crystal & case & theory & remark & result \\
\hline
HfO2(-111) (monoclinic, clean surface) & Cl atom (bonded to Ta, and to Hf of the surface; one of 2 alike) of intact adsorbed TaCl5, adsorbed at an areal density of 0.76/nm² & HSE06 ΔSCF on r2SCAN+rVV10 geometries & not checked against measurements & Cl 2p3/2 core-level shift vs. the mean of the 5 Cl atoms bonded to Ta in gas-phase TaCl5 -1.99 eV \\
NH2/NH-terminated β-Si3N4(0001) (6.0 NH2/nm², 6.0 NH/nm²) & etch step (*N)2(*NH)SiF + HF(g) + H2O(g) → (*N)2SiF2···*NH2 + H2O(g) (HF adding across the Si-N back bond (to *NH), with H2O as the proton's relay; biaxially strained by -2%), A_cell = 1.44 nm² & r2SCAN+rVV10 & other bonds change too & highest occupied orbital energy ε_HOMO of the slab relative to E_vac (post-step, any volatile product removed) -4.43 eV; bottom of the slab's unoccupied states relative to vacuum at the end of the step, with any evolved gas removed -0.69 eV; Δμ per cell along the outward normal (final minus initial surface, any gaseous product removed) -0.07 e Å \\
breakup of surface-bound Ir(CH2CHCH2)3 into adsorbed Ir(CH2CHCH2)2 and CH2CHCH2 fragments on the (211) face of iridium already carrying 7.7 CO per square nanometer & slab cell with a surface area of 1.82 nm² & RPBE//rev-vdW-DF2 & the reactant is unbound in this method, so this means little & reaction barrier measured from the adsorbed reactant 0.67 eV \\
amorphous In-Ga oxide (In:Ga = 1:2) & Ga atom (bonded to 5 O; 2.91 Å from the defect) at an O vacancy holding two H (charge +2; as one H on metal and a hydroxyl; the missing O was bonded to 2 In and 1 Ga; nearest metals Ga at 1.9 Å, In at 2.3 Å, In at 2.4 Å, In at 3.4 Å and Ga at 3.5 Å) & r²SCAN & not checked against measurements; a learned potential made the glass; includes a lasting rearrangement of the glass; without the cell's charged background, about 0.2 eV higher per unit of positive charge; with the core hole its sign may differ & Ga 1s binding energy shift without final-state effects, relative to the Ga average in the defect-free film 0.20 eV; initial-state ΔBE(Ga 1s) vs. the same atom without the defect -0.04 eV \\